First-principles data

DD-PBE0 gives V_OH defect (one H inside an O vacancy) in a-In-Ga-Zn-O with In:Ga:Zn = 2:1:2 (site average, EF at the conduction-band edge, referenced to ½O₂ and ½H₂) (remark: a learned potential made the glass; not checked against measurements; some of its traps are shallow in r2SCAN, and may ionise in a larger cell) a formation energy (charge -1) of 4.26 eV.